DFT results

Task: estimate the HSE06 + SOC result for electron carriers in tetragonal ordered Hg$_{0.5}$Cd$_{0.5}$Te in P$\bar{4}$m2.
Answer: Seebeck coefficient α for a doping density of 1e+18/cm³ at 300 K -126 uV/K and Seebeck coefficient α for a doping density of 1e+19/cm³ at 300 K -42 uV/K

Q: What does HSE06 + SOC give for electron carriers in orthorhombic LaY$_7$O$_{12}$ in I2$_1$2$_1$2$_1$?
A: The Seebeck coefficient α for a doping density of 1e+18/cm³ at 300 K is -416 uV/K, the Seebeck coefficient α for a doping density of 1e+19/cm³ at 300 K is -224 uV/K and the Seebeck coefficient α for a doping density of 1e+20/cm³ at 300 K is -75 uV/K.

Task: estimate the r2SCAN + SOC result for free holes in monoclinic HgC$_4$N$_3$H$_5$Cl$_2$ in P2$_1$/m.
Answer: Seebeck coefficient α for a doping density of 1e+18/cm³ at 300 K 624 uV/K, Seebeck coefficient α for a doping density of 1e+19/cm³ at 300 K 427 uV/K, Seebeck coefficient α for a doping density of 1e+20/cm³ at 300 K 240 uV/K and Seebeck coefficient α for a doping density of 1e+21/cm³ at 300 K 106 uV/K

Task: estimate the HSE06 + SOC result for free holes in monoclinic InTaO$_3$ in C2/m.
Answer: Seebeck coefficient α for a doping density of 1e+18/cm³ at 300 K 675 uV/K, Seebeck coefficient α for a doping density of 1e+19/cm³ at 300 K 477 uV/K, Seebeck coefficient α for a doping density of 1e+20/cm³ at 300 K 282 uV/K and Seebeck coefficient α for a doping density of 1e+21/cm³ at 300 K 102 uV/K